Computed values

Fe_3 cluster on Ru(0001) with a 1/4 ML (2×2) O overlayer in hcp hollow sites, minimum-energy geometry found, adsorbate–surface reaction allowed | RPBE (remark: the same calculation in r2SCAN+rVV10 missed its lab check; it reacts with the surface, and a lower structure may well be missing) | per-atom dissociation energy of the supported cluster into isolated adatoms: 0.99 eV | formation energy per metal atom (reference: bulk metal): 0.33 eV | Eb = (E_slab + n E_atom − E_cluster/slab)/n: 3.94 eV
Si(111) with a monolayer of H (one on each outermost Si atom), etch step (*Si)2SiI2 + I2(g) → (*Si)SiI3 + *SiI (I2 breaking the Si-Si back bond; once the site has reacted with 1 HI), 1.15 nm² surface cell | HSE06-D3(BJ)//r2SCAN+rVV10 (remark: not checked against measurements; a ligand bridges two atoms, which the equation doesn't show; other bonds change too) | reaction energy from separated reactants to product: 1.15 eV